Simulation summary

According to r²SCAN, MoPt2Cu (space group Pmmm) has a formation enthalpy of -0.2 eV atom⁻¹.
At the SevenNet-l3i5+D3(BJ) (machine-learned potential) level, Li2NaAuO (space group P4/mmm, tetragonal) shows a formation enthalpy of -1.0 eV atom⁻¹.
At the PET-MAD-S 1.6 (machine-learned potential) level, Zr3CdC (space group Pm-3m) shows a formation enthalpy of -0.5 eV atom⁻¹.
At the GGA-PBEsol level, Zr3AgAl3Si2 (space group P-62m) shows a formation enthalpy of -0.6 eV atom⁻¹.
According to optB88-vdW, Cs2Na2Cd2Te3Se (space group C2) has a formation enthalpy of -0.9 eV atom⁻¹.
At the r²SCAN level, TaVSi2As2 (space group P4mm) shows a formation enthalpy of -0.5 eV atom⁻¹.
At the GGA-PBEsol level, Sc2InAl2N5 (space group R-3m, rhombohedral) shows a formation enthalpy of -1.3 eV atom⁻¹.
According to GGA-PBEsol, Rh2CuAl3 (space group Cmmm, orthorhombic) has a formation enthalpy of -0.8 eV atom⁻¹.
According to SevenNet-0 (machine-learned potential), Mg2ZnCu3 (space group R-3m, rhombohedral) has a formation enthalpy of -0.2 eV atom⁻¹.
According to HSE, TaTiC2 (space group P-6m2, hexagonal) (remark: doubtful: it includes the strain energy of another functional's geometry) has a formation enthalpy of -0.1 eV atom⁻¹.
According to rMS-RPBEl, InGaAsBi (space group P3m1) has a formation enthalpy of -0.1 eV atom⁻¹.
According to r2SCAN+rVV10, W2O2Cl5F (space group C2/m, monoclinic) has a formation enthalpy of -1.6 eV atom⁻¹.